Simulation summary

Task: estimate the r2SCAN result for K₂SbB₃O₈ [P2₁/c, no. 14].
Answer: electric field gradient Vzz at Sb -13.6 ×10²¹ V/m², quadrupole asymmetry parameter for antimony 0.21, magnitude of the Sb quadrupole coupling constant 179 MHz and highest zero-field quadrupole resonance frequency of the Sb nuclei 53.2 MHz